Formula, Space group, Case, Theory, E_f [eV]
orthorhombic Mg14GaSn, "Amm2, No. 38", "neutral Mg vacancy (site 6 of 7), pure-element reservoirs, 32-atom supercell", r2SCAN meta-GGA, 0.5